Computed values

Calculations on ZrVPt4Ga2 (P-3m1) (superlattice, 2/2 stacking) with DFT (LDA) yield a volume of 16 Å³ per atom.

Calculations on Nb3Ti2Mo2 (R-3m) with DFT-PBEsol yield a volume of 16 Å³ per atom.

With DFT-PBEsol, we obtain for Ba2Sr2Pt2AuZn (P-6m2) (superlattice, 2/2 stacking) a volume of 35 Å³ per atom.

With DFT-r2SCAN, we obtain for TaRh (P4/mmm) a volume of 16 Å³ per atom.

Calculations on Li3AgH4Se2S2 (P2) (superlattice, 2/2 stacking) with PET-OMat-S (machine-learned potential) yield a volume of 18 Å³ per atom.

With DFT (LDA), we obtain for KScO2 (P63/mmc) a volume of 13 Å³ per atom.

With SevenNet-0+D3(BJ) (machine-learned potential), we obtain for MgSnO3 (Cmcm) a volume of 11 Å³ per atom.

Calculations on Ag2CuNiIn4 (P-6m2) (superlattice, 2/2 stacking) with SOGGA yield a volume of 18 Å³ per atom.

Calculations on CoTeS (Pmn21) with BEEF-vdW yield a volume of 19 Å³ per atom.

With DFT-r2SCAN, we obtain for Sc2VPO8 (P2/c) (superlattice, 2/2 stacking) a volume of 11 Å³ per atom.

Calculations on Ti4GaCuZn6 (P2/m) (superlattice, 1/1 stacking) with DFT-HSE06 yield a volume of 15 Å³ per atom.

With PET-OMat-S (machine-learned potential), we obtain for LaYMnRh2 (Pmmn) (superlattice, 2/2 stacking) a volume of 21 Å³ per atom.